Computed values

[r²SCAN-D4//ωB97X-D3(BJ)] gaseous SiCl2Br2, name: dibromodichlorosilane (remark: not checked against measurements): adiabatic electron affinity E_ea = 1.25 eV, anion VDE = 2.91 eV
[r2SCAN meta-GGA] amorphous phase of In-Ga-Zn-O with 3:1:1 cation stoichiometry, In atom (bonded to 6 O; 3.46 Å from the defect) at an O vacancy holding one H (charge -1; as H on metal; the missing O was bonded to 2 In and 2 Zn; nearest metals Ga at 1.6 Å, In at 1.6 Å, Zn at 2.1 Å, Ga at 3.2 Å and Zn at 3.4 Å) (remark: such values missed their lab check, which had only other elements; a learned potential made the glass; it may ionize in a larger cell; metals trap two of the electrons, and in HSE06 such forms are almost never as stable as charge +1): ¹¹⁵In quadrupole coupling C_Q (eQV_zz/h) = -238 MHz, electric-field-gradient (EFG) asymmetry η = 0.39
[r²SCAN-D4//ωB97X-D3(BJ)] gaseous Si(NMe2), name: (dimethylamido)silicon (remark: not checked against measurements): vertical IP = 6.65 eV, adiabatic ionization energy = 6.58 eV
[HSE06 on r²SCAN geometries] amorphous phase of In-Ga-Zn-O with 3:2:1 cation stoichiometry, O atom (bonded to 3 In and 1 Zn; 3.76 Å from the defect) at interstitial H (charge -1; as a hydroxyl; nearest metals Ga at 2.3 Å, Zn at 2.5 Å, Ga at 2.6 Å, In at 2.8 Å and In at 2.8 Å) (remark: such values missed their lab check; a learned potential made the glass; metals trap two of the electrons, and in HSE06 such forms are almost never as stable as charge +1; includes a lasting rearrangement of the glass): C_Q(¹⁷O) = 3.19 MHz
[LAK on r²SCAN geometries] reduced-density amorphous InGaZnO4 (ρ = 4.75 g cm⁻³), O atom (neighbours Ga at 1.85 Å (which has 5 O), Zn at 1.88 Å (4 O), In at 2.09 Å (5 O); 2.77 Å from the defect) at an O vacancy holding one H (charge -1; as H on metal; the missing O was bonded to 2 In and 1 Ga; nearest metals Ga at 1.9 Å, In at 2.0 Å, In at 2.2 Å, Zn at 3.3 Å and Zn at 3.4 Å) (remark: such values missed their lab check; a learned potential made the glass; the structure isn't a minimum in HSE06; metals trap two of the electrons, and in HSE06 such forms are almost never as stable as charge +1): C_Q(¹⁷O) = 4.67 MHz, electric-field-gradient (EFG) asymmetry η = 0.57
[PBE0-D3(BJ)] gas-phase reaction Hf(NMe2)4(NCMe) → Hf(NMe2)4 + MeCN, NCMe: acetonitrile: Hf-N bond length to the leaving ligand in the reactant = 2.487 Å, overall Wiberg-Mayer bond order between the leaving ligand and the rest of the complex = 0.24, relaxed force constant of the breaking bond = 40 N/m, net charge on the dissociating ligand in the undissociated reactant from Bader analysis = 0.01 e, non-ZPE-corrected dissociation energy to fragments in their unrelaxed geometries = 57 kJ/mol
[transition-state theory on rev-vdW-DF2//r²SCAN+rVV10] a-HfO2 slab with 6.7 surface OH per nm², reaction O-H* + SiMe2(tBu)(NMe2) → O-SiMe2(tBu)* + HNMe2 (SiMe2(tBu)(NMe2) = (tert-butyl)(dimethylamino)dimethylsilane), 1.19 nm² surface unit cell, gas-phase pressure of 10 Pa (remark: this method missed its lab check on sticking probabilities; one patch of a glass that a learned potential made): log10 of the site-normalized net reaction rate in s⁻¹ at 150 °C, with competing channels neglected = -9.5, log10 of the site-normalized net reaction rate in s⁻¹ at 250 °C, with competing channels neglected = -8.5, log10 of the site-normalized net reaction rate in s⁻¹ at 350 °C, with competing channels neglected = -7.8, log10 of the site-normalized net reaction rate in s⁻¹ at 450 °C, with competing channels neglected = -7.3
[HSE06-D3(BJ) on r²SCAN+rVV10 geometries] bilayer of MoSSe (S-Mo-Se from the bottom) on MoSe2 midway between AbA BaB and AbA CbC stacking, site order bottom to top, uppercase = anion, coherently strained layers (remark: not checked against measurements; sensitive to the layer spacing, which this method didn't relax): energy relative to AbA BaB stacking = 31.30 meV per unit cell